DFT results

According to r²SCAN, the (001) surface of YCu4P2 (P42/mnm) (5.6 Å thick film) has an average nearest-neighbor distance of 2.379 angstrom, a film thickness t from the outermost nuclear positions of 4.046 angstrom and a smallest interatomic separation of 2.298 angstrom.
According to r²SCAN, the (001) surface of IrBiP (P21/c) (8.8 Å thick film) has an E_vac − EF of 4.6 eV.
At the LDA level, Ag5F3Br2 (C2/m) shows a calculated ε(lowest unoccupied) − ε(highest occupied) of 0.000 eV.
According to GGA-PBEsol, the (010) surface of Pb2CdSe2Te (Immm) (9.1 Å thick film) has a CBM depth below vacuum of 4.0 eV.